Calculated properties

Formula	Space group	Case	Method	Remark	Result
a-Ru45Si30N25	-	amorphized by a melt-quench cycle	DFT-PBEsol	its elements have begun to separate, so it may depend on the cell's size; not fully relaxed; a learned potential made the glass	representative N-to-nearest-N distance 2.69 Å; typical distance from N to its nearest Si neighbor 1.76 Å; typical distance from N to its nearest Ru neighbor 2.04 Å; representative Si-to-nearest-Si distance 2.76 Å; typical distance from Si to its nearest Ru neighbor 2.36 Å; representative Ru-to-nearest-Ru distance 2.64 Å
IrAl	Pm-3m	nitrogen atoms inserted at random interstitial positions, concentration of 11.8 per 100 lattice sites, starting from the MLIP-selected site	DFT-PBEsol	the interstitials may not be on their most stable site; many interstitials left their starting site	typical spacing from one nitrogen atom to the closest other nitrogen atom 2.78 Å; typical nearest-neighbor distance from N to Al 1.87 Å; typical nearest-neighbor distance from N to Ir 2.03 Å; typical spacing from one aluminum atom to the closest other aluminum atom 2.90 Å; typical nearest-neighbor distance from Al to Ir 2.50 Å; typical spacing from one iridium atom to the closest other iridium atom 2.86 Å